Within LDA, the Al3PAsSb (11-20) surface (No. 156) (film thickness 8.2 Å) is found to have an electron affinity of 4.35 eV.
Within PBEsol, the GaP (110) surface (film thickness 3.8 Å) is found to have an electron affinity of 3.82 eV. Experimentally, the (110) surface of GaP (F-43m) has an electron affinity of 3.45 eV (single crystal, (110) face, cleaved surface, approximate preliminary value, photoemission).
the SiCO4 (110) surface (No. 20) (film thickness 9.0 Å) was studied in r2SCAN, where its electron affinity equals 4.18 eV.
Within PBE, the GaAlN2 (010) surface (No. 8) (film thickness 7.9 Å) is found to have an electron affinity of 3.49 eV.
Within r2SCAN, a sheet of ZrSnS4 is found to have an electron affinity of 6.26 eV.
Within PBE, an atomically thin sheet of Ga2TeSe (No. 160) (layer count 1) (remark: doubtful) is found to have an electron affinity of 3.81 eV.
The (11-20) surface of Ga2AsBi (R3m) (10.5 Å film) was studied in LDA, where its electron affinity equals 4.29 eV.
A slab model of the (110) surface of AlAs (thickness ~12 Å, P replacing the outermost As atoms) was studied in PBE0@PBE, where its electron affinity equals 3.82 eV.